First-principles data

## CuTaO3 [R-3c, No. 167]
DFT (PBEsol) results
K_0: 238 GPa

## ordered Hf0.5Zr0.5S2 [I-4m2, No. 119]
DFT (PBEsol) results
K_0: 58 GPa

## Mg3CdS3Se [Amm2]
PET-MAD-S 1.6 (machine-learned potential) results
K_0: 56 GPa

## MgB2TiO6 [R-3]
DFT (PBE) results
K_0: 141 GPa

## orthorhombic platinum silicide
DFT (r2SCAN) results
K_0: 190 GPa

## Mg2ZrTiO6 [P4/mmm]
AM05 results
K_0: 177 GPa

## cinnabar-type mercury telluride
PET-MAD-S 1.6+D3(BJ) (machine-learned potential) results
K_0: 20 GPa
expt.: HgTe (zincblende, F-43m): bulk modulus = 43 GPa

## MoAl [Cmmm]
DFT (PBEsol) results
K_0: 190 GPa